DFT results

Task: estimate the WC result for B2Si2Ge2AsP (P-4) (remark: doubtful: it includes the strain energy of another functional's geometry).
Answer: formation energy referenced to the P$\bar{4}$ phases of BSiGeAs and BSiGeP 4.576 meV/atom